DFT results

CSe2 (space group P-3m1) / hybrid DFT (HSE06) (remark: doubtful: it includes the strain energy of another functional's geometry) / energy difference ΔE with respect to the Cmce phase: 885.2 meV/atom